Computed values

| Formula | Space group | System | Theory | Remark | Result |
|---|---|---|---|---|---|
| the reaction SiH3CH3* → SiH2CH3* + H* on Si-terminated C54-TiSi2(111) precovered with 5.9 I per nm² | - | 1.36 nm² cell | harmonic transition-state theory on RPBE//rev-vdW-DF2 | the layer has a lower arrangement that the search missed; the layer rearranges into a higher form than its reference, and a lower one may exist; the reactant is unbound in this method, so this means little | log10 of the forward rate constant in s⁻¹ (200 °C) -0.9; log10 of the forward rate constant in s⁻¹ (300 °C) 1.1; log10 of the forward rate constant in s⁻¹ (400 °C) 2.5 |
| BPSG with an atomic ratio B:P:Si = 3:2:14 (modeled as Si28B6P4O75) | - | reaction B-O + H2S → B-SH + H-O of one molecule with one B-O bond, 3 typical bonds, averaged | PBE0-D3(BJ) on r²SCAN+rVV10 geometries | the same calculation in r2SCAN+rVV10 missed its lab check on reaction energies; the glass is a bond-switching model; at some sites the attacked bond doesn't fully break | reaction energy (from the free gas and the empty glass, negative if favourable) 0.85 eV |
| a Ge dangling bond (backed by two Ge and one Si) near the interface of SiO2 on relaxed Si0.25Ge0.75(001) | - | 0.5 Å into the Si0.25Ge0.75 from interface 2, total charge 0, reaction: Ge• + H2 → Ge-H + H | DFT-HSE06 | one path at one site in one model; this method missed its lab check | reaction energy from separated reactants to separated products 1.35 eV |
| monoclinic HfO2 | P21/c | C on O's site next to Lu on Hf's site, charge 0, spin 1/2, on the O site with 3 Hf at a mean 2.08 Å, about C1 symmetry, nucleus: O with 3 Hf at 2.04 to 2.13 Å, 2.72 Å from the atom with the most spin | r²SCAN on HSE06 geometries | the sign means little, as η is near 1 | quadrupole coupling eQVzz/h of ¹⁷O -0.61 MHz |
| the gas-phase dissociation ZrCl3(hfac)⁻ → ZrCl3 + hfac⁻ | - | hfac: hexafluoroacetylacetonato | ωB97M-V//ωB97X-D3(BJ) | not checked against measurements | dissociation energy at 0 K 4.13 eV |
| alpha-germanium | - | S–vacancy pair (VGe–SGe), exp. lattice, q = -2, C3v | DFT-HSE06 | - | mean distance from S to 3 Ge neighbours (for the defect's S, 64-site cell, one k-point) 2.418 Å |
| amorphous oxide of In and Ga in the atomic ratio 1:1 | - | O atom (neighbours Ga at 1.96 Å (which has 5 O), In at 2.03 Å (4 O), In at 2.16 Å (5 O); 2.79 Å from the defect) at an O vacancy holding one H (charge +1; as H on metal; the missing O was bonded to 1 In and 2 Ga; nearest metals Ga at 1.9 Å, Ga at 1.9 Å, In at 2.4 Å, In at 3.4 Å and Ga at 3.5 Å) | LAK on r²SCAN geometries | such values missed their lab check; a learned potential made the glass | quadrupole coupling C_Q of ¹⁷O 5.79 MHz; field-gradient asymmetry η 0.43 |
| a-SiO2 surface with OH coverage of 4.1 nm⁻² | - | etch step (*O)3SiF + Cl2(g) → (*O)2SiClF + *OCl (Cl2 breaking the Si-O back bond), Si center, neighbors before reaction F (1.59 Å), O (1.60 Å), O (1.63 Å) and O (1.63 Å), scission of the 1.63 Å bond, 1.45 nm² cell | r²SCAN+rVV10 | this method missed its lab check on barriers; a lower path may exist; a spin crossing wasn't calculated; its electronic state is in doubt; one patch of a glass that a learned potential made; one site of one small amorphous model; the reference surface relaxed to a lower form; the surface is metastable, as it has a lower form | activation barrier (from the adsorbed state) 3.05 eV; transition-state energy (relative to the separated reactants) 2.60 eV; reverse barrier 2.23 eV; overall barrier (largest rise from any state to a later one) 3.05 eV |
| beta-silicon nitride | - | defect pair of C substituting for Si and C substituting for Si (CSi–CSi), total spin moment of 1 μB in the +1 charge state and 0 μB in the 0 charge state, with a metastable structure in the +1 charge state | DD-r²SCAN | the pair isn't bound at some charges | mass-weighted displacement ΔQ between the charge states (+1/0) 1.17 amu^½ Å; largest displacement of an atom between the charge states (+1/0) 0.13 Å |
| Hf0.75Zr0.25O2:Ti (Pca2₁, Ti on 6.25% of cation sites) | - | no applied stress, Hf23Zr7Ti2O64 quasirandom supercell (one configuration), homogeneous reversal via polar-spacer layer interchange | r²SCAN+rVV10 | this method missed its lab check; another path to the same state is lower; real films switch at far lower fields | intrinsic coercive field from the path's steepest slope (forward) 13.2 MV/cm; intrinsic coercive field from the path's steepest slope (backward) 13.7 MV/cm |
| Co(0001) (clean surface) | - | ordered monolayer of the carboxylic acid C19H38O2 (R-COOH → RCOO* + ½ H2, R = octadecyl), molecules packed at 5.44 per nm², 2 to a cell | BEEF-vdW on rev-vdW-DF2 geometries | this kind of calculation missed its lab check; such changes were mostly too negative | change in work function on coating -1.36 eV |
| reaction Ru(cymene)(tmm)* → Ru(cyclo[C(CH(CH3)2)CHCHC(CH2)CHCH])(tmm)* + H* on Ru(0001) precovered with 7.5 CO per nm² | - | 1.59 nm² cell, cymene: p-cymene, tmm: trimethylenemethane | RPBE//rev-vdW-DF2 | the reactant is unbound in this method, so this means little | activation barrier from the adsorbed reactant 2.13 eV |